Formula  Case  Functional  Remark  Result
H/Si<sub>0.5</sub>Ge<sub>0.5</sub>(100)-(2×1) at a coverage of one H on each dimer atom  etch step (*Ge)2Si(OH)2 + H2O(g) → (*Ge)Si(OH)3 + *GeH (H2O breaking the Si-Ge back bond; once the site has reacted with 1 H2O), site: Si, initial bonds: O 1.64 Å, O 1.65 Å, Ge 2.38 Å, Ge 2.39 Å, bond broken: 2.38 Å, cell area: 1.22 nm²  HSE06-D3(BJ)//r²SCAN+rVV10  not checked against measurements; one random arrangement of the alloy  energy change on adsorption of the intact reactant (negative if bound) -0.47 eV; reaction energy from separated reactants to product -0.61 eV
single-silanol-terminated (101) surface of α-cristobalite SiO<sub>2</sub> with a hydroxyl density of 4.9 nm⁻²  etch step (*O)3Si(CF3) + HCl(g) → (*O)3SiCl + CHF3(g) (HCl replacing CF3), 1.63 nm² slab model  HSE06-D3(BJ)//r²SCAN+rVV10 with a ωB97M-V cluster correction  not checked against measurements  energy change on adsorption of the intact reactant (negative if bound) -0.29 eV; overall reaction energy (isolated reactants to isolated products) -1.33 eV; reaction energy from separated reactants to adsorbed products -1.65 eV; energy required to desorb the volatile reaction product 0.32 eV
H/Si(111) at a coverage of one H on every top-layer Si atom  etch step (*Si)SiHF2 + H2O(g) → *SiH + SiHF2(OH)(g) (H2O breaking the last Si-Si back bond), 1.15 nm² slab model  HSE06-D3(BJ)//r²SCAN+rVV10 with a CCSD(T) cluster correction  not checked against measurements  energy change on adsorption of the intact reactant (negative if bound) -0.20 eV; overall reaction energy (isolated reactants to isolated products) -1.02 eV; reaction energy from separated reactants to adsorbed products -1.20 eV; energy required to desorb the volatile reaction product 0.18 eV
aminated monoclinic HfO<sub>2</sub>(001), with 3.8 bridging NH<sub>2</sub> and 3.8 bridging OH per nm²  etch step *Hf + *OH + HCl(g) → *Hf-Cl + H2O(g) (HCl turning OH into H2O), A = 1.06 nm² per surface cell  HSE06-D3(BJ)//r²SCAN+rVV10  not checked against measurements; the surface is metastable, as it has a lower form  energy of adsorption before the reaction step (negative if bound) -0.32 eV; ΔE<sub>rxn</sub> (separated reactants → separated products, most favourable site found) 0.53 eV